Computed values

compound; symmetry; functional; remark; ΔE_mix vs. I4mm Mg4Mn4Si3Ge and I4mm Mg4Mn4Sn3Ge [meV per atom]
Mg4Mn4SnSi2Ge; I4mm; DFT (LDA); doubtful: it includes the strain energy of another functional's geometry; 65.19